Calculated properties

compound & symmetry & case & method & remark & result \\
\hline
HfTa$_{2}$TiO$_{8}$ & No. 8 & neutral oxygen vacancy defect (v$_{\mathrm{O}}$) (site 7 of 8), 36 atoms/cell & r²SCAN+D3(BJ) & doubtful: the average over energy may be far from the value at the Fermi level itself, and can even change the other way & density of states within about 0.4 eV of the Fermi level 0.235 states/eV per atom \\
InAu$_{2}$Sb & No. 123 & - & HSE12s & - & density of states within about 0.4 eV of the Fermi level 0.350 states/eV per atom \\
MoW$_{3}$Sb$_{6}$ & No. 8 & - & SOGGA & - & density of states within about 0.4 eV of the Fermi level 0.488 states/eV per atom; energy of mixing from Mo2Sb3 and W2Sb3 in the C2/m structure -0.029 meV/atom \\
Ag2MnGeTe4 & I-42m & neutral Te-on-Mn antisite, 32-atom cell & PBEsol & - & density of states within about 0.4 eV of the Fermi level 0.334 states/eV per atom; spin polarisation near the Fermi level 4.80 %; net spin moment of the cell 12.81 μB; largest spin moment on one atom 3.992 μB \\
Ta$_{2}$TiC$_{3}$ & No. 164 & neutral tantalum vacancy defect (v$_{\mathrm{Ta}}$) (site 2 of 2), 48 atoms/cell & PBEsol & - & density of states within about 0.4 eV of the Fermi level 0.273 states/eV per atom \\
Sr$_{2}$Mg$_{4}$Sn$_{3}$Bi & No. 115 & neutral magnesium-on-tin antisite (Mg$_{\mathrm{Sn}}$) (5-fold site), 30 atoms/cell & HSE06 & - & density of states within about 0.4 eV of the Fermi level 0.246 states/eV per atom \\
Ni$_{4}$Ag$_{3}$In$_{3}$ & No. 164 & neutral interstitial carbon (C$_{\mathrm{i}}$), 30 atoms/cell & TM & - & density of states within about 0.4 eV of the Fermi level 0.550 states/eV per atom \\
Ti$_{3}$Ir$_{2}$CuGaAl$_{2}$ & No. 38 & - & PBEsol & - & density of states within about 0.4 eV of the Fermi level 0.514 states/eV per atom \\
Mg$_{3}$Y$_{3}$PdCuGa & No. 143 & neutral gallium-on-magnesium antisite (Ga$_{\mathrm{Mg}}$), 27 atoms/cell & HSE06 & - & density of states within about 0.4 eV of the Fermi level 0.572 states/eV per atom \\
Cd4SSe3 & C2/m & neutral H interstitial, 32-atom cell & HSE06 & - & density of states within about 0.4 eV of the Fermi level 0.067 states/eV per atom \\
Zr$_{8}$N$_{2}$O & No. 12 & neutral zirconium vacancy defect (v$_{\mathrm{Zr}}$) (12-fold site), 33 atoms/cell & r²SCAN+SOC & - & density of states within about 0.4 eV of the Fermi level 0.616 states/eV per atom \\
Hf$_{2}$Nb$_{2}$S$_{7}$Te & No. 8 & substitutional arsenic on the sulfur site (As$_{\mathrm{S}}$) (site 2 of 7), site fraction 1/14 & rVV10 & - & density of states within about 0.4 eV of the Fermi level 0.459 states/eV per atom \\
MgSc$_{4}$PtCu$_{2}$ & No. 166 & neutral copper vacancy defect (v$_{\mathrm{Cu}}$), 32 atoms/cell & PBEsol & - & density of states within about 0.4 eV of the Fermi level 0.848 states/eV per atom \\
Ti$_{3}$Nb$_{2}$Al$_{2}$C$_{3}$ & No. 160 & neutral carbon vacancy defect (v$_{\mathrm{C}}$) (site 2 of 3), 40 atoms/cell & r2SCAN & - & density of states within about 0.4 eV of the Fermi level 0.394 states/eV per atom \\
Ba$_{2}$LaCo$_{2}$TaO$_{8}$ & No. 123 & neutral barium vacancy defect (v$_{\mathrm{Ba}}$), 28 atoms/cell & HSE06 & doubtful: the run may have ended in a false, metastable or unconverged electronic or spin state & density of states within about 0.4 eV of the Fermi level 0.077 states/eV per atom; spin polarisation near the Fermi level -46.55 %; net spin moment of the cell 12.73 μB; largest spin moment on one atom 2.974 μB \\
HfNb$_{2}$Se$_{6}$ & - & substitutional tantalum on the niobium site (Ta$_{\mathrm{Nb}}$) in a sheet, site fraction 1/6 & vdW-DF3-opt2 & doubtful: the cells may differ in a second way, such as a distortion that only some of them made, so their differences needn't come from the stated change & density of states within about 0.4 eV of the Fermi level 0.362 states/eV per atom \\